Computed values

formula & symmetry & system & theory & remark & result \\
\hline
reaction Ti(CH3)CpCl2* → TiCpCl2* + CH3* on Al-terminated γ-TiAl(110) & - & - & harmonic transition-state theory on r²SCAN+rVV10//rev-vdW-DF2 & the same calculation in rev-vdW-DF2 missed its lab check on barriers; the energy of spin polarization is rev-vdW-DF2's; the barrier may be far too high, as the path may not begin at the reactant's lowest pose; DFT didn't follow the whole path; the slab's lower magnetic state isn't used & log10(k$_{rev}$/s⁻¹) at 300 °C, per site at unit coverages 1.9 \\
monoclinic InGaZnO$_4$ & #10 & substitutional Cr impurity at the Ga site ($\mathrm{Cr_{Ga}}$), Ga and Zn ordered in rows, charge 0, spin 3/2, about Cs symmetry, nucleus: Cr with 5 O at 1.90 to 2.04 Å, part of the defect and with the most spin & HSE06 & transition-metal guests' couplings missed their lab check; the orbital term is left out, and may be large & smallest-magnitude principal value of the ⁵³Cr hyperfine tensor 26.7 MHz; ⁵³Cr principal hyperfine coupling constant (intermediate in magnitude) 27.2 MHz; largest-magnitude principal value of the ⁵³Cr hyperfine tensor 32.8 MHz; core-polarization contribution to the ⁵³Cr isotropic hyperfine constant 53.4 MHz \\